chromium thiophosphate (CrPS$_{4}$) (C2/m, no. 12), freestanding sheet, 2 layers by r2SCAN+rVV10 => conduction-band effective mass 0.67 m0